1. In4P3As (P-4m2), point defect V_In^0 (next to 4 P), 32-atom cell, from the pure elements: DFT (PBEsol) (remark: doubtful) formation energy 4.09 eV
2. LiLaC2O6 (C2/c), point defect O_i^0, 40-atom cell, from the pure elements: DFT (LDA) (remark: doubtful: it includes the strain energy of another functional's geometry) formation energy 0.99 eV
3. KMg4Sb3 (P4/mmm), point defect V_K^0, 32-atom cell, from the pure elements: r2SCAN+D3(BJ) formation energy 2.98 eV
4. Sn3Si5 (P-4m2), neutral Si vacancy (next to 4 Si), 32-atom cell, Sn-rich: DFT (LDA) (remark: doubtful: it includes the strain energy of another functional's geometry) formation energy 3.20 eV